Computed values

Calculations on tetragonal RuFeCaB$_2$ (I$\bar{4}$m2) with r²SCAN with spin–orbit coupling yield a Fe orbital magnetic moment (spin quantization axis along a) of 0.049 Bohr magnetons.

Calculations on trigonal CrInTe$_2$ (P$\bar{3}$m1) with r²SCAN with spin–orbit coupling yield a m$_L$(Cr) with spins along the c direction of 0.025 Bohr magnetons, a Cr orbital magnetic moment (spin quantization axis along a) of 0.015 Bohr magnetons and a Te orbital magnetic moment (spin quantization axis along a) of 0.015 Bohr magnetons.